DFT-PBEsol run on D022 TaPd3 (space group I4/mmm), Ca substituting for Pd (site 2 of 2), 1 in 27 finished: DOS within ~0.4 eV of EF = 0.459 states/eV per atom
DFT-PBEsol run on Fe2Co2PtNi (space group P-3m1) finished: frequency of the lowest Γ-point optical mode (negative values denote imaginary frequencies) = 73.54 1/cm
DFT-PBEsol run on Ni2AuInSb (space group P3m1), neutral Ni interstitial, 45-atom cell finished: DOS within ~0.4 eV of EF = 0.452 states/eV per atom
r2SCAN+rVV10 run on PtNi2Cu3Al6 (space group No. 99), Pd substitutional on Ni (site 1 of 2), sublattice concentration 1/8 finished: substitutional energy = -0.31 eV
DFT-PBEsol run on VRhAs, (100) thin film, about 12 Å thick, with phosphorus in place of the outermost arsenic finished: WF = 4.15 eV
PET-OMat-S (machine-learned potential) run on Ti6Ni2N (100) (space group No. 12), film thickness 5.0 Å finished: surface formation energy = 2.14 J/m^2
DFT-r2SCAN run on BaPdMnGa (space group No. 8) finished: DOS within ~0.4 eV of EF = 0.457 states/eV per atom, spin polarisation of the electronic states near the Fermi level = 20.08 %, highest spin moment of any atom = 4.083 Bohr magnetons
PET-OMat-S (machine-learned potential) run on Cu8In (space group No. 139) (remark: without LO-TO splitting) finished: highest Γ-point phonon frequency = 217 1/cm
MACE-MPA-0 (machine-learned potential) run on Mg2PtAg3O6 (010) (space group No. 12), film thickness 13.8 Å finished: surface formation energy = 0.73 J/m^2
DFT-r2SCAN run on Y3PbGeSi2 (space group P-1) finished: formation enthalpy = -0.71 eV atom⁻¹
DD-r2SCANH run on LiZn2GaO4 (space group No. 121) finished: calculated largest spacing between adjacent energy levels near the Fermi level = 4.898 eV, calculated gap between the highest occupied and lowest unoccupied levels = 4.898 eV
CAM-B3LYP run on ZrVAt6 (space group P-31m) finished: calculated largest spacing between adjacent energy levels near the Fermi level = 4.324 eV, calculated gap between the highest occupied and lowest unoccupied levels = 4.324 eV, highest spin moment of any atom = 2.637 Bohr magnetons
DFT-r2SCAN run on TiPdIn, (10-10) thin film, about 8 Å thick, with zinc in place of the outermost indium finished: calculated E_gap = 0.00 eV
r2SCAN+D3(BJ)+SOC run on Sr2MgIn2 (space group No. 127), Zn substitutional on In, sublattice concentration 1/12 (remark: doubtful: it includes the strain energy of another functional's geometry) finished: substitutional energy = 0.77 eV
DFT-HSE06 run on Nb2Co3Sn (10-10) (space group No. 194), film thickness 4.3 Å (remark: doubtful: it includes the strain energy of another functional's geometry) finished: surface formation energy = 1.40 J/m^2
r2SCAN+SOC run on SnPtGe (space group F-43m), (110) surface, 8.8 Å film finished: DOS within ~0.2 eV of EF = 0.331 states/eV per atom
DFT-PBEsol run on In3WO3F3 (space group No. 146) finished: formation enthalpy = -1.80 eV atom⁻¹
DFT-r2SCAN run on MnPt3Ni8 (space group P2/m), neutral Ni vacancy (site 5 of 5), 24-atom cell, from the pure elements finished: E_form = 1.49 eV
DFT-r2SCAN run on NiCu5Al2 (space group No. 70) finished: unit-cell edge length a = 7.112 angstrom, unit-cell edge length b = 7.114 angstrom, lattice parameter c = 14.98 angstrom
MS0 run on potassium sulfhydrate (space group No. 160), Rb substitutional on K, sublattice concentration 1/12 (remark: doubtful: it includes the strain energy of another functional's geometry) finished: substitutional energy = 0.04 eV
DFT-r2SCAN run on In2Al5P2As5 (space group No. 8), neutral antisite P on the As sublattice (site 3 of 5), 42-site supercell finished: average displacement of first-nearest-neighbor atoms away from the defect site = -0.060 angstrom, max. displacement of host atoms = 0.064 angstrom
DSH run on Ba5P4 (space group No. 64) finished: calculated largest spacing between adjacent energy levels near the Fermi level = 1.720 eV, calculated gap between the highest occupied and lowest unoccupied levels = 1.720 eV
SOGGA run on MnPt2Zn8 (001) (space group No. 71), film thickness 10.5 Å (remark: not the ground state) finished: WF = 4.41 eV
DFT (LDA) run on CaAg2TeSe4 (110) (space group No. 74), film thickness 14.1 Å (remark: doubtful: it includes the strain energy of another functional's geometry) finished: surface formation energy = 0.45 J/m^2
PET-OMat-S (machine-learned potential) run on Ta2VFe3 (10-10) (space group No. 194), film thickness 4.2 Å finished: surface formation energy = 2.96 J/m^2
DFT-r2SCAN run on TiAl2 (10-10) (space group No. 194), film thickness 4.4 Å finished: average nearest-neighbour interatomic distance = 2.587 angstrom, slab thickness d between the centres of the outermost atoms = 3.298 angstrom, shortest nearest-neighbor distance = 2.455 angstrom
DFT-r2SCAN run on La6SiP2S3 (space group No. 12), neutral Si self-interstitial, 36-site supercell finished: max. displacement of host atoms = 0.545 angstrom
DFT-PBEsol run on CuAsO4 (110) (space group No. 109), film thickness 6.7 Å finished: EA = 7.37 eV
HISS run on spodumene (LiAlSi2O6), (001) surface, film thickness 4.9 Å finished: calculated E_gap = 5.50 eV
DFT-PBEsol run on BaLaCuS3 (space group Pnma), Zn substituting for Cu, 1 in 8 finished: substitutional energy = 0.28 eV
DFT-HSE06 run on Ga7HgP4As4 (space group No. 1), closely spaced dopants (remark: doubtful: it includes the strain energy of another functional's geometry) finished: defect pairing energy (negative when pairing is favourable) = -0.243 eV
DFT-PBEsol run on AcCuF6 (11-20) (space group No. 166), film thickness 10.7 Å finished: calculated E_gap = 0.47 eV